DFT results

Q: What does HSE06 on r²SCAN geometries give for a Ga atom (bonded to 4 O; 3.99 Å from the defect) at interstitial H (charge -1; as H on metal; nearest metals Zn at 1.6 Å, Zn at 1.7 Å, Ga at 3.7 Å, In at 3.8 Å and Zn at 3.9 Å) in InGaZnO4 in a low-density amorphous state at 4.75 g/cm³ (remark: such values missed their lab check; a learned potential made the glass; usually not the lowest form at this charge; includes a lasting rearrangement of the glass)?
A: The quadrupole coupling C_Q of ⁷¹Ga is 31.6 MHz.